Calculated properties

Crystal  Space group  Theory  Density of states within about 0.4 eV of the Fermi energy [states/eV per atom]
triclinic Ga6N2P2SbAs  P1, no. 1  DFT (LDA)  0.070